DFT results

crystal; theory; remark; result
HfRh on an AlGaN2(10-10) substrate; r²SCAN with HSE06 band edges; this method failed its lab check; "n-type SBH 1.51 eV; p-type SBH 2.67 eV"
Ta5B6 on a SiGe(100) substrate; r²SCAN with HSE06 band edges; this method failed its lab check; "n-type SBH 0.66 eV; p-type SBH 0.38 eV"
Pm-3m TmTl(110) on Ia-3 Dy2O3(110); r²SCAN+rVV10 with HSE06 band edges; "this method failed a lab check: a barrier's change between two metals on one substrate; 4f levels left out"; "n-type SBH 0.60 eV; p-type SBH 4.89 eV"
CdSnP2(110) (I-42d)/KErTe2(10-11) (R-3m) heterojunction; r²SCAN+rVV10 with HSE06 band edges; 4f levels left out; "valence band lineup (CdSnP2 measured from KErTe2) -0.13 eV; conduction band lineup (CdSnP2 measured from KErTe2) -0.57 eV"
Mo(100)/Bi2Te3 monolayer contact; r²SCAN+rVV10; the sheet didn't stay whole; "unrelaxed separation energy per unit area 3.885 J/m2; interfacial spacing 1.803 Å; WF of the contact 3.906 eV; vacuum level change (sheet-covered minus bare surface) 0.598 eV"
Si3Ge(210) (P-4m2) [diamond structure (310)]/Ba3TiS5(001) (I4/mcm) heterojunction; r²SCAN+rVV10 with HSE06 band edges; -; "valence band lineup (Si3Ge measured from Ba3TiS5) 0.83 eV; conduction band lineup (Si3Ge measured from Ba3TiS5) -0.55 eV"
Co2B(101) (I4/mcm) on Si(110) (Fd-3m); r²SCAN+rVV10 with HSE06 band edges; this method failed a lab check: a barrier's change between two metals on one substrate; "n-type SBH 0.65 eV; p-type SBH 0.47 eV"
MgGeP2(001) (I-42d)/InGaP2(001) (P-4m2) [zincblende (100)] heterojunction; r²SCAN+rVV10; not checked against measurements; "valence band lineup (MgGeP2 measured from InGaP2) -0.27 eV; conduction band lineup (MgGeP2 measured from InGaP2) 0.03 eV"
P-4m2 InGaAs2(100) [zincblende (110)] on P2/c ScTaO4(110); r²SCAN+rVV10; -; "work of separation W_sep 0.51 J/m2; shortest distance across the interface 1.95 Å; interface dipole potential step ΔV 0.53 eV"
a-P0.9Ca0.1O2.35/GaN heterojunction; r²SCAN with hybrid band edges; "a learned potential made the glass; this method failed a lab check: barrier for electrons"; electron injection barrier 4.639 eV
a-Ti0.6Er0.4O1.8/GaN heterojunction; r²SCAN with hybrid band edges; "a learned potential made the glass; this method failed a lab check: barrier for electrons; 4f levels left out"; electron injection barrier 0.948 eV
β-Ga2O3/β-AlIn0.5Ga0.5O3 heterojunction, strained to β-AlIn0.5Ga0.5O3 (001); a dielectric-dependent hybrid + SOC; -; "conduction band lineup (β-AlIn0.5Ga0.5O3 measured from β-Ga2O3) 0.215 eV; computed band gap E_g of β-Ga2O3 4.893 eV; computed band gap E_g of β-AlIn0.5Ga0.5O3 5.130 eV"
ZrSi2(010) (Cmcm) on SrTe(100) (Fm-3m); r²SCAN+rVV10 with HSE06 band edges; this method failed a lab check: a barrier's change between two metals on one substrate; "n-type SBH 0.37 eV; p-type SBH 1.83 eV"
BaMoO4(001) (I41/a)/KI(100) (Fm-3m) stack; r²SCAN+rVV10; -; "work of separation W_sep 0.30 J/m2; shortest distance across the interface 2.74 Å; interface dipole potential step ΔV 0.33 eV"
LaNi2(100) (Fd-3m) on Nb2Se9(001) (P-1); r²SCAN+rVV10 with HSE06 band edges; this method failed a lab check: a barrier's change between two metals on one substrate; "n-type SBH 0.38 eV; p-type SBH 1.11 eV"
W2B(001) (I4/mcm)/Rb2Se3(010) (Cmc21) stack; r²SCAN+rVV10; this method failed a lab check: work of separation; work of separation W_sep 1.60 J/m2